We ran r²SCAN on SrAg₆Zn₆ in Immm, #71 and found that its absorption of a small sphere in water (400 to 700 nm) is 18 μm²/μm³ and its absorption of a small sphere in water (700 to 1350 nm) is 2.3 μm²/μm³.
When SrCa₂Au₃ in Cmmm, #65 is calculated with r²SCAN, the absorption of a small sphere in water (400 to 700 nm) is 37 μm²/μm³ and the absorption of a small sphere in water (700 to 1350 nm) is 6.4 μm²/μm³.
When CaInGa₂ in P4/mmm, #123 is calculated with r²SCAN, the absorption of a small sphere in water (400 to 700 nm) is 8.8 μm²/μm³ and the absorption of a small sphere in water (700 to 1350 nm) is 1.8 μm²/μm³.
We ran r²SCAN on Mg2AgAuGa in P21/m and found that its absorption of a small sphere in water (400 to 700 nm) is 14 μm²/μm³ and its absorption of a small sphere in water (700 to 1350 nm) is 3.3 μm²/μm³.
We ran r²SCAN on HfTa₂Ru₃ in P4/mmm, #123 and found that its absorption of a small sphere in water (400 to 700 nm) is 7.9 μm²/μm³ and its absorption of a small sphere in water (700 to 1350 nm) is 7.2 μm²/μm³.
When YSc₄Mg₂ in Cmmm, #65 is calculated with r²SCAN, the absorption of a small sphere in water (400 to 700 nm) is 25 μm²/μm³ and the absorption of a small sphere in water (700 to 1350 nm) is 6.3 μm²/μm³.
We ran r²SCAN on Co₂IrPt in R3̄m, #166 and found that its absorption of a small sphere in water (400 to 700 nm) is 11 μm²/μm³ and its absorption of a small sphere in water (700 to 1350 nm) is 2.8 μm²/μm³.
When Y₂Pd₃AlSi₄ in P4̄m2, #115 is calculated with r²SCAN, the absorption of a small sphere in water (400 to 700 nm) is 15 μm²/μm³ and the absorption of a small sphere in water (700 to 1350 nm) is 7.2 μm²/μm³.